[PBEsol on HSE06 geometries] indium gallium zinc oxide (InGaZnO4) (P2/m, monoclinic), indium–oxygen divacancy (VIn–VO), Ga and Zn ordered in rows, charge 0, spin 1/2, on the In site with 6 O at a mean 2.19 Å and the O site with 3 In and 1 Zn at a mean 2.12 Å, about Cs symmetry: total gallium spin population = 0.00 electrons, total indium spin population = -0.01 electrons, total oxygen spin population = 0.95 electrons, total zinc spin population = 0.07 electrons
[ωB97M-V//ωB97X-D3(BJ)] the gas-phase dissociation IrCp(CO)(SMe2)⁻ (in loosely held pieces) → Ir(CO)(SMe2)⁻ + Cp (remark: not checked against measurements; the ion is at best metastable; a dipole-bound anion wouldn't show in this basis): D(0 K) = 2.93 eV
[r2SCAN] tetragonal polymorph of Hf0.5Zr0.5O2 (P42/nmc) with 6.25% of its cation sites taken by La and 6.25% by P, 0 GPa, Hf14Zr14La2P2O64 quasirandom supercell, single configuration (remark: not checked against measurements; the tetragonal cell is distorted, and is tetragonal only on average): shortest cell edge in the pseudocubic setting = 5.114 Å, second-longest pseudocubic lattice parameter = 5.139 Å, longest edge of the pseudocubic cell = 5.231 Å
[RPBE//rev-vdW-DF2] MoF5* on Si-terminated Mo5Si3(110) (remark: the same calculation in rev-vdW-DF2 missed its lab check; some starts fell apart, so it may be short-lived): energy of adsorption (negative = exothermic) = -1.17 eV, formation energy (reference species: Mo(s), HF(g), H2(g)) = -1.84 eV
[scalar-relativistic MP2] isolated system of one neutral sodium atom and one neutral chlorine atom, spin-polarized (unrestricted), lowest state found (remark: unlike r2SCAN's): net number of unpaired spins at a separation of 0.125 Å = 2, net number of unpaired spins at a separation of 0.15 Å = 2, net number of unpaired spins at a separation of 0.2 Å = 2, net number of unpaired spins at a separation of 0.25 Å = 2, net number of unpaired spins at a separation of 0.3 Å = 2, net number of unpaired spins at a separation of 0.45 Å = 0.00
[optB88-vdW//rev-vdW-DF2] elementary step cyclo[CH2CH2CH2CH2CH2]* → cyclo[CH2CH2CH2CH2CH]* + H* on the Hf/N-terminated HfN(100) surface (remark: the same calculation in rev-vdW-DF2 missed its lab check; the program warned about an electronic state): activation barrier relative to the adsorbed reactant = 1.28 eV, TS energy vs. gas-phase reactant = 0.68 eV
[r2SCAN+rVV10] O substituting for Se in free-standing monolayer 1T-HfSe2 (remark: a lower bound, as the guest's own compounds aren't counted; not checked against measurements): formation energy of the neutral defect under Hf-rich conditions, with μ_O referenced to O2 gas = -5.07 eV, formation energy of the neutral defect under Se-rich conditions, with μ_O referenced to O2 gas = -2.87 eV
[r2SCAN-D4/SMD//B3LYP-D4 with no outer waters] aqueous conversion of [In(C6H5O2)(H2O)5]²⁺ (octahedral, singlet, ligand bound by 1 phenolic O, protonated at phenolic O) to [In(C6H5O2)(H2O)6]²⁺ (pentagonal bipyramidal, singlet, ligand bound by 1 phenolic O, protonated at phenolic O), balanced by liquid water; ligand, in any protonation state: catecholate (remark: not checked against measurements): ΔG° at 25 °C = 17.4 kJ/mol
[PBE0-D3(BJ)//ωB97X-D3(BJ)] gas-phase dissociative ionization e⁻ + ZnH(OMe) → ZnH⁺ + OCH3 + 2 e⁻ (remark: not checked against measurements): reaction threshold energy from thermochemistry at 0 K = 11.40 eV
[HSE06 (relaxed in HSE06)] nitrogen substituting for oxygen in amorphous indium gallium zinc oxide (In:Ga:Zn = 5:1:6), former O site (4 × In, originally 1.99, 2.19, 2.20, 2.24 Å), EF at CB edge, vs. 1/2 N2 and 1/2 O2 (remark: a learned potential made the glass; not checked against measurements, and a related check on crystals missed; one site in one model): E^f (q = +1) = 5.39 eV, E^f (q = 0) = 4.79 eV, E^f (q = -1) = 3.36 eV
[ωB97X-D3(BJ)] gaseous Hf(NH2)(NMe2)3⁺, doublet, cation of: amidotris(dimethylamido)hafnium: lowest Hirshfeld group spin population among the N(CH3)2 ligands = 0.03, max Hirshfeld ρ_spin (one NMe2 ligand) = 0.91
[r2SCAN+rVV10] unsupported 6-cation-layer HfO2 (010) slab cleaved from the antipolar Pbca phase, hkl in the 10.0 × 5.2 × 5.0 Å cell setting, 2 H2O/50 Å² adsorbed on each face (remark: not checked against measurements): cation interlayer distance d_1,2, counted from the surface and averaged over the two sides of the slab = 2.570 Å, cation interlayer distance d_2,3, counted from the surface and averaged over the two sides of the slab = 2.619 Å, cation interlayer distance d_3,4, counted from the surface and averaged over the two sides of the slab = 2.603 Å